According to HSE, GdFe₃(BO₃)₄ (space group R32) (r2SCAN+U relaxed structure) has a calculated electronic band gap of 3.76 eV.
According to LC-ωPBE, RbBiGeS₄ (space group P2₁/c) (r2SCAN+rVV10 optimized structure) has a calculated electronic band gap of 7.02 eV. In the lab, RbBiGeS4 (monoclinic) shows a band gap of 2.23 eV.